Computed values

compound  system  method  remark  shortest Ga–O bond [angstrom]  maximum Ga–O bond length [angstrom]
amorphous InGaZnO₄ with 6.9 OH groups/nm²  surface Ga atom (bonded to 4 O; 4.6 Å below the adsorbate-free surface's top heavy atom) beside the adsorbed product of the step O-H* + O-Mg(C5H5)* → (O)2Mg* + CpH (earlier: MgCp2 binds at O-H and loses Cp as CpH), coverage 0.86 per nm²  r²SCAN+rVV10  one small patch, and a learned potential made the glass; the surface is metastable, as it has a lower form; the product may have lower forms  1.85  1.99